DFT results

PET-OMat-S (machine-learned potential) run on CsSnI2Br perovskite (P4/mmm), -2% uniaxial strain along [100] finished: strain-induced change in total energy = 2.387 meV per atom, uniaxial stress (+ tensile, − compressive) = -0.834 GPa
DFT (PBEsol) run on rutile SnO2 (P42/mnm), -2.4% biaxial strain in the (110) plane finished: strain-induced change in total energy = 24.68 meV per atom, average in-plane stress (tensile positive) = -14.08 GPa
DFT (PBEsol) run on Fe2CoPd (Cmmm), +1% biaxial strain in the (010) plane (remark: doubtful) finished: strain-induced change in total energy = 0.657 meV per atom
PET-OMAD-S (machine-learned potential) run on cobalt nickel silicide (Co3NiSi8) (C2/m), +0.5% uniaxial strain along [010] finished: strain-induced change in total energy = 0.205 meV per atom, uniaxial stress (+ tensile, − compressive) = 1.092 GPa
PET-OMat-S (machine-learned potential) run on titanium tin oxide (Ti3SnO8) (C2/m), +2.4% biaxial strain in the (001) plane finished: strain-induced change in total energy = 11.24 meV per atom, average in-plane stress (tensile positive) = 6.779 GPa
PET-OMat-S+D3(BJ) (machine-learned potential) run on ordered Sc0.5In0.5N (R-3m), +0.75% biaxial strain in the (0001) plane finished: strain-induced change in total energy = 1.634 meV per atom, average in-plane stress (tensile positive) = 2.924 GPa
PBE+D3(BJ) run on Sb2Te3 (Pnma), -1.2% uniaxial strain along [001] finished: strain-induced change in total energy = 0.562 meV per atom, uniaxial stress (+ tensile, − compressive) = -0.471 GPa
DFT (PBEsol) run on ordered Mg0.5Zn0.5O (R-3m), +1.5% biaxial strain in the (0001) plane, other dimensions held finished: strain-induced change in total energy = 5.320 meV per atom, average in-plane stress (tensile positive) = 5.643 GPa
PET-OMat-S (machine-learned potential) run on CoAl3 intermetallic (P4/mmm), +1.6% biaxial strain in the (001) plane finished: strain-induced change in total energy = 6.566 meV per atom, average in-plane stress (tensile positive) = 3.970 GPa
DFT (PBE) run on barium iron tantalum oxide (Ba2FeTaO6) (P4/mmm), +3% biaxial strain in the (001) plane (remark: not the ground state; doubtful) finished: strain-induced change in total energy = 19.56 meV per atom
DFT-LDA run on molybdenum chromium sulfide (MoCrS4) (P-6m2), +2.4% biaxial strain in the (0001) plane, other dimensions held finished: strain-induced change in total energy = 16.42 meV per atom, average in-plane stress (tensile positive) = 6.484 GPa
r2SCAN meta-GGA run on Ca2OsH6 (Fm-3m), +2% biaxial strain in the (110) plane finished: strain-induced change in total energy = 3.120 meV per atom, average in-plane stress (tensile positive) = 2.552 GPa